4H-SiC, Si-site Y, 4H polytype, charge 0, spin 1/2, on the quasi-cubic site of Si, about Cs symmetry, nucleus: C with 4 Si at 1.86 to 1.89 Å, 2.91 Å from the atom with the most spin, mean of 2 alike by DFT-HSE06 => isotropic ¹³C hyperfine coupling constant 3.40 MHz, dipolar ¹³C hyperfine coupling constant T (A∥ = a_iso + 2T) 1.89 MHz, atomic spin population (Voronoi partitioning) 0.013 electrons, integrated s spin density inside the atomic PAW sphere 0.001 electrons, PAW-sphere p spin population of the atom 0.008 electrons